Computed values

Cu at the (21-31) twin interface of hcp Ru, solute replacing Ru at 3.5 Å from the GB plane, coverage of 1 atom per 0.93 nm² by r²SCAN (remark: this method missed its lab check) => dopant or impurity segregation energy, bulk Ru substitutional site as zero (negative if trapped) -0.37 eV
wurtzite AlN in P63mc, interstitial H, charge +1, no free-carrier scattering, 1e20 defects/cm³ by HSE06 (partly with r2SCAN force constants) + T-matrix and Boltzmann transport (remark: the same calculation in r2SCAN missed its lab check on dopants that give free carriers; the defect's scattering is probably a little low; rough, as an atom is too loosely held to be harmonic) => mode-averaged phonon-defect scattering rate at ν = 2 THz 10 ns⁻¹, mode-averaged phonon-defect scattering rate at ν = 3 THz 310 ns⁻¹, mode-averaged phonon-defect scattering rate at ν = 4 THz 230 ns⁻¹, mode-averaged phonon-defect scattering rate at ν = 6 THz 65 ns⁻¹, mode-averaged phonon-defect scattering rate at ν = 8 THz 100 ns⁻¹, mode-averaged phonon-defect scattering rate at ν = 12 THz 150 ns⁻¹
Zn on Ge's site in free-standing monolayer GeSe (puckered) by r2SCAN+rVV10 (remark: an unsure charge correction; such values missed their lab check) => transition level ε(-/2-) measured from the VBM 1.80 eV, transition level ε(-/2-) measured down from the CBM -0.20 eV, vacuum-referenced (-1/-2) charge transition level -3.18 eV
3C-SiC in F-43m, cubic, Co substituting for Si, lowest-energy configuration for each charge state by DD-r2SCAN (remark: the spin is unsure; not checked against measurements) => transition level ε(0/-) measured from the VBM 1.42 eV, pressure coefficient of ε(0/-1) − EV 15 meV/GPa, d[EC − ε(0/-1)]/dP -17 meV/GPa
monoclinic HfO2 in P21/c, monoclinic, defect pair of Mg substituting for Hf and H at an interstitial site, spin-1/2 center with charge 0 and roughly C1 symmetry by DD-PBE0 on HSE06 geometries (remark: this charge is never the stable one) => total net spin on hydrogen atoms 0.00 electrons, total net spin on hafnium atoms -0.03 electrons, total net spin on magnesium atoms 0.00 electrons, total net spin on oxygen atoms 1.03 electrons
gas-phase reaction WO2HF → WO2 + HF by ωB97M-V//PBE0-D3(BJ) (remark: not checked against measurements; the saddle lies below the separated products; the program warned about an electronic state) => enthalpy of activation at 298 K (one step) 327.1 kJ/mol, one-step free-energy barrier, ΔG‡, at T = 298 K and p = 1 bar 325 kJ/mol, one-step free-energy barrier, ΔG‡, at T = 500 K and p = 1 bar 323 kJ/mol, one-step free-energy barrier, ΔG‡, at T = 700 K and p = 1 bar 323 kJ/mol
dissociative electron ionisation of an isolated ZnClI molecule giving neutral ZnCl, I⁺ and 2 outgoing electrons by ωB97M-V//ωB97X-D3(BJ) (remark: not checked against measurements) => minimum energy thermochemically required for the reaction at 0 K 13.52 eV
zinc-blende InAs, Ta substituting for In, q = +2 by HSE06 (remark: from a small supercell, whose images affect the defect strongly) => tantalum–arsenic distance for the 4 closest arsenic neighbors 2.49 angstrom, Ta–As bond-stretching stiffness for each of the 4 As atoms closest to Ta 8.7 eV/Å²